First-principles data

[HSE06+D3] Pt4S3Br2 in I-4m2: atomic volume = 20.3 Å³/atom